Simulation summary

Task: estimate the r²SCAN result for RuV deposited on amorphous SiO2 (remark: a learned potential made the glass).
Answer: eWF 4.084 eV and work function of the metal surface exposed by separating the interface 4.120 eV

Q: What does r²SCAN give for largely disordered RuTl deposited on amorphous Al2O3, with 4.5 interfacial O atoms per nm² (remark: a learned potential made the glass; this method failed its lab check)?
A: The eWF is 4.822 eV.